{"formula": "isolated B⁰–Ni⁰ atom pair", "case": "lowest electronic state found, positive if the Ni end is positive", "xc": "scalar-relativistic r2SCAN", "electric dipole moment μ(r = 0.8 Å) [D]": -0.45, "electric dipole moment μ(r = 0.9 Å) [D]": -0.37, "electric dipole moment μ(r = 1 Å) [D]": -0.18, "electric dipole moment μ(r = 1.1 Å) [D]": 0.10, "electric dipole moment μ(r = 1.2 Å) [D]": 0.41, "electric dipole moment μ(r = 1.3 Å) [D]": 0.73}
{"formula": "gaseous HfCpH3", "xc": "PBE0-D3(BJ)", "molecular dipole moment [D]": 2.07, "ε_HOMO [eV]": -7.72, "calculated HOMO–LUMO gap [eV]": 6.20, "E_ZPVE [kJ/mol]": 267.8, "standard molar entropy S°_m(298 K) [J/(mol K)]": 335, "harmonic ν̃ of the most intense IR band [cm-1]": 1671}
{"formula": "gaseous BBr3", "xc": "PBE0-D3(BJ)", "μ [D]": 0.00, "ε_HOMO [eV]": -8.27, "calculated HOMO-LUMO gap [eV]": 6.20, "zero-point energy, E_ZPE [kJ/mol]": 15.8, "S° at 298 K [J/(mol K)]": 324}
{"formula": "gaseous ZnC10H23NO, the monomer of Zn2(C8H18NO)2(Et)2 (C8H18NO has SMILES CC(CN(C)C)C(C)(C)[O-])", "case": "from the crystal with space group P21/c, 2 formula units per primitive cell", "xc": "rev-vdW-DF2", "electric dipole moment [D]": 3.58, "smallest harmonic vibrational wavenumber ν̃_min [cm-1]": 31}
{"formula": "isolated Mn⁰–I⁰ atom pair", "case": "lowest electronic state found, positive if the I end is positive", "xc": "scalar-relativistic r2SCAN", "electric dipole moment μ(r = 0.3 Å) [D]": 2.07, "electric dipole moment μ(r = 0.35 Å) [D]": 0.71, "electric dipole moment μ(r = 0.4 Å) [D]": 0.90, "electric dipole moment μ(r = 0.45 Å) [D]": -1.78, "electric dipole moment μ(r = 0.5 Å) [D]": 0.48, "electric dipole moment μ(r = 0.6 Å) [D]": 0.24}
{"formula": "gaseous SeCl(NCO)", "case": "name: chloro(isocyanato)selenium", "xc": "ωB97M-V without VV10//ωB97X-D3(BJ)", "electric dipole moment [D]": 1.85}
{"formula": "gaseous Zn(CH3O)(CH3)", "xc": "ωB97X-D3(BJ)", "electric dipole moment [D]": 1.60}
{"formula": "isolated Mg⁰–Ca⁰ atom pair", "case": "lowest electronic state found, positive if the Ca end is positive", "xc": "scalar-relativistic r2SCAN", "electric dipole moment μ(r = 0.125 Å) [D]": -1.32, "electric dipole moment μ(r = 0.15 Å) [D]": -1.60, "electric dipole moment μ(r = 0.2 Å) [D]": -1.53, "electric dipole moment μ(r = 0.25 Å) [D]": 1.97, "electric dipole moment μ(r = 0.3 Å) [D]": 2.25, "electric dipole moment μ(r = 0.35 Å) [D]": 2.33}
{"formula": "isolated Pd⁰–Ba⁰ atom pair", "case": "lowest electronic state found, positive if the Ba end is positive", "xc": "scalar-relativistic r2SCAN", "electric dipole moment μ(r = 0.8 Å) [D]": 0.82, "electric dipole moment μ(r = 0.9 Å) [D]": -2.01, "electric dipole moment μ(r = 1 Å) [D]": 2.01, "electric dipole moment μ(r = 1.1 Å) [D]": 4.05, "electric dipole moment μ(r = 1.2 Å) [D]": 5.12, "electric dipole moment μ(r = 1.3 Å) [D]": 5.67}
{"formula": "isolated Cr⁰–Br⁰ atom pair", "case": "lowest electronic state found, positive if the Br end is positive", "xc": "scalar-relativistic r2SCAN", "electric dipole moment μ(r = 0.25 Å) [D]": -0.25, "electric dipole moment μ(r = 0.3 Å) [D]": 0.25, "electric dipole moment μ(r = 0.35 Å) [D]": 2.14, "electric dipole moment μ(r = 0.4 Å) [D]": 1.68, "electric dipole moment μ(r = 0.45 Å) [D]": 1.67, "electric dipole moment μ(r = 0.5 Å) [D]": 2.69}
{"formula": "gaseous Ru(NH2NH)(C2H5)(CO)2", "xc": "ωB97X-D3(BJ)", "electric dipole moment [D]": 4.06}
{"formula": "isolated Al⁰–Hg⁰ atom pair", "case": "lowest electronic state found, positive if the Hg end is positive", "xc": "scalar-relativistic r2SCAN", "electric dipole moment μ(r = 0.6 Å) [D]": 1.55, "electric dipole moment μ(r = 0.7 Å) [D]": 2.53, "electric dipole moment μ(r = 0.8 Å) [D]": 2.76, "electric dipole moment μ(r = 0.9 Å) [D]": 1.96, "electric dipole moment μ(r = 1 Å) [D]": 0.18, "electric dipole moment μ(r = 1.1 Å) [D]": -0.34}
{"formula": "gaseous Pt(OAc)2", "xc": "PBE0-D3(BJ)", "molecular dipole moment [D]": 0.00, "ε_HOMO [eV]": -7.00, "calculated HOMO–LUMO gap [eV]": 5.63, "E_ZPVE [kJ/mol]": 274.0, "standard molar entropy S°_m(298 K) [J/(mol K)]": 417, "harmonic ν̃ of the most intense IR band [cm-1]": 1551}
{"formula": "gaseous MoO(NH2)(OH)Br2", "xc": "ωB97X-D3(BJ)", "electric dipole moment [D]": 2.38}
{"formula": "gaseous Pd(PF3)4", "xc": "PBE0-D3(BJ)", "molecular dipole moment [D]": 0.00, "ε_HOMO [eV]": -8.03, "calculated HOMO–LUMO gap [eV]": 6.98, "E_ZPVE [kJ/mol]": 107.6, "standard molar entropy S°_m(298 K) [J/(mol K)]": 642, "harmonic ν̃ of the most intense IR band [cm-1]": 898}
{"formula": "isolated Ca⁰–Tc⁰ atom pair", "case": "lowest electronic state found, positive if the Tc end is positive", "xc": "scalar-relativistic r2SCAN", "electric dipole moment μ(r = 2 Å) [D]": -4.28, "electric dipole moment μ(r = 2.2 Å) [D]": -3.29}
{"formula": "gaseous GeCl2(NH2)", "case": "name: amidodichlorogermanium", "xc": "ωB97M-V without VV10//ωB97X-D3(BJ)", "electric dipole moment [D]": 3.19}
{"formula": "gaseous SnHCl", "case": "name: chlorohydridotin", "xc": "ωB97M-V without VV10//ωB97X-D3(BJ)", "electric dipole moment [D]": 2.70}
{"formula": "gaseous Fe(C4H6)(CO)3", "case": "name: (butadiene)tricarbonyliron", "xc": "ωB97M-V without VV10//ωB97X-D3(BJ)", "electric dipole moment [D]": 1.69}
{"formula": "gaseous Zn(OOH)Cl", "xc": "ωB97X-D3(BJ)", "electric dipole moment [D]": 1.51}
{"formula": "gaseous VCl3I", "case": "name: trichloroiodovanadium", "xc": "ωB97M-V without VV10//ωB97X-D3(BJ)", "electric dipole moment [D]": 0.40}
{"formula": "gaseous SiH2F(NsBu2)", "case": "name: (di-sec-butylamino)fluorosilane", "xc": "ωB97M-V without VV10//ωB97X-D3(BJ)", "electric dipole moment [D]": 2.23}
{"formula": "gaseous Sn4(C5H2F6O4)2 (C5H2F6O4 has SMILES [O-]C([O-])(CC([O-])([O-])C(F)(F)F)C(F)(F)F)", "case": "from the crystal with space group I41/a, 2 formula units per primitive cell", "xc": "rev-vdW-DF2", "electric dipole moment [D]": 0.00, "mean r(Sn–O) [Å]": 2.182}
{"formula": "gaseous SiF(CH3)3", "xc": "PBE0-D3(BJ)", "μ [D]": 1.84, "ε_HOMO [eV]": -8.59, "calculated HOMO-LUMO gap [eV]": 8.31, "zero-point energy, E_ZPE [kJ/mol]": 297.4, "S° at 298 K [J/(mol K)]": 352}
{"formula": "gaseous Zr(NHiPr)(NMe2)3", "xc": "PBE0-D3(BJ)", "molecular dipole moment [D]": 0.37, "ε_HOMO [eV]": -5.68, "calculated HOMO–LUMO gap [eV]": 5.36, "E_ZPVE [kJ/mol]": 927.1, "standard molar entropy S°_m(298 K) [J/(mol K)]": 648, "harmonic ν̃ of the most intense IR band [cm-1]": 2958}
{"formula": "gaseous Zn4(C5H9O)4(Et)4 (C5H9O has SMILES [O-]C1CCCC1)", "case": "from the crystal with space group P21, 2 formula units per primitive cell", "xc": "rev-vdW-DF2", "electric dipole moment [D]": 0.65, "mean r(Zn–C) [Å]": 1.963, "mean r(Zn–O) [Å]": 2.093}
{"formula": "isolated Na⁰–Ru⁰ atom pair", "case": "lowest electronic state found, positive if the Ru end is positive", "xc": "scalar-relativistic r2SCAN", "electric dipole moment μ(r = 0.5 Å) [D]": 1.83, "electric dipole moment μ(r = 0.6 Å) [D]": 2.10, "electric dipole moment μ(r = 0.7 Å) [D]": 0.31, "electric dipole moment μ(r = 0.8 Å) [D]": -0.82, "electric dipole moment μ(r = 0.9 Å) [D]": -2.14, "electric dipole moment μ(r = 1 Å) [D]": -2.57}
{"formula": "gaseous MoO2Cl2(NMe3)", "xc": "PBE0-D3(BJ)", "molecular dipole moment [D]": 5.63, "ε_HOMO [eV]": -8.56, "calculated HOMO–LUMO gap [eV]": 5.28, "E_ZPVE [kJ/mol]": 351.5, "standard molar entropy S°_m(298 K) [J/(mol K)]": 448, "harmonic ν̃ of the most intense IR band [cm-1]": 1003}
{"formula": "isolated Rb⁰–Y⁰ atom pair", "case": "lowest electronic state found, positive if the Y end is positive", "xc": "scalar-relativistic r2SCAN", "electric dipole moment μ(r = 0.3 Å) [D]": -1.28, "electric dipole moment μ(r = 0.35 Å) [D]": 0.41, "electric dipole moment μ(r = 0.4 Å) [D]": 0.23, "electric dipole moment μ(r = 0.45 Å) [D]": 0.06, "electric dipole moment μ(r = 0.5 Å) [D]": -0.49, "electric dipole moment μ(r = 0.6 Å) [D]": -1.46}
{"formula": "an isolated pair of neutral S and V atoms", "case": "lowest electronic state found, positive if the V end is positive", "xc": "scalar-relativistic r2SCAN", "electric dipole moment μ(r = 1.1 Å) [D]": -0.53, "electric dipole moment μ(r = 1.2 Å) [D]": 0.20, "electric dipole moment μ(r = 1.3 Å) [D]": 0.95, "electric dipole moment μ(r = 1.4 Å) [D]": 1.75, "electric dipole moment μ(r = 1.5 Å) [D]": 2.35, "electric dipole moment μ(r = 1.6 Å) [D]": 2.89}
{"formula": "an isolated pair of neutral Te and Pt atoms", "case": "lowest electronic state found, positive if the Pt end is positive", "xc": "scalar-relativistic r2SCAN", "electric dipole moment μ(r = 0.4 Å) [D]": -1.20, "electric dipole moment μ(r = 0.45 Å) [D]": 1.91, "electric dipole moment μ(r = 0.5 Å) [D]": 1.68, "electric dipole moment μ(r = 0.6 Å) [D]": -2.12, "electric dipole moment μ(r = 0.7 Å) [D]": -3.35, "electric dipole moment μ(r = 0.8 Å) [D]": -3.69}
{"formula": "isolated Ga⁰–Cs⁰ atom pair", "case": "lowest electronic state found, positive if the Cs end is positive", "xc": "scalar-relativistic r2SCAN", "electric dipole moment μ(r = 0.3 Å) [D]": 0.34, "electric dipole moment μ(r = 0.35 Å) [D]": 0.42, "electric dipole moment μ(r = 0.4 Å) [D]": 0.36, "electric dipole moment μ(r = 0.45 Å) [D]": -0.29, "electric dipole moment μ(r = 0.5 Å) [D]": -1.94, "electric dipole moment μ(r = 0.6 Å) [D]": 1.98}